crystal & case & method & result \\
\hline
clean Si(100)-p(2×2) buckled-dimer surface after addition of 0.8 HF per nm² & recoil ejection of H from the surface, H atom 0.07 Å below the topmost atom, with 1 H-Si bond to the surface, 3.666 eV recoil along the outward surface normal, 1.18 nm² cell, 0 K, single trajectory & r²SCAN molecular dynamics & out-of-plane kinetic energy of the hydrogen atom at 2.15 fs 2.56 eV; out-of-plane kinetic energy of the hydrogen atom at 4.98 fs 1.15 eV; out-of-plane kinetic energy of the hydrogen atom at 9.26 fs 0.50 eV; out-of-plane kinetic energy of the hydrogen atom at 15.41 fs 0.24 eV \\
β-Si3N4(0001) with surface densities of 6.0 nm⁻² for OH and 6.0 nm⁻² for NH & recoil ejection of H from the surface, H atom 0.07 Å below the topmost atom, with 1 H-O bond to the surface, 7.51 eV recoil along the outward surface normal, 1.50 nm² cell, 0 K, single trajectory & r²SCAN molecular dynamics & out-of-plane kinetic energy of the hydrogen atom at 1.43 fs 7.01 eV; out-of-plane kinetic energy of the hydrogen atom at 2.99 fs 4.85 eV; out-of-plane kinetic energy of the hydrogen atom at 4.86 fs 2.30 eV; out-of-plane kinetic energy of the hydrogen atom at 8.01 fs 0.78 eV; out-of-plane kinetic energy of the hydrogen atom at 12.76 fs 0.45 eV \\
α-cristobalite SiO2(101) with 2.4 OSiMe3 and 2.4 OH per nm² & recoil ejection of H from the surface, kick along the outward normal to the H atom, which has 1 H-C bond to the surface and is outermost, 1.63 nm² cell at 0 K, one trajectory after a recoil of 5.152 eV & r²SCAN molecular dynamics & out-of-plane kinetic energy of the hydrogen atom at 1.83 fs 3.36 eV; out-of-plane kinetic energy of the hydrogen atom at 4.37 fs 1.35 eV; out-of-plane kinetic energy of the hydrogen atom at 8.33 fs 0.56 eV; out-of-plane kinetic energy of the hydrogen atom at 13.99 fs 0.30 eV; out-of-plane kinetic energy of the hydrogen atom at 20.91 fs 0.24 eV \\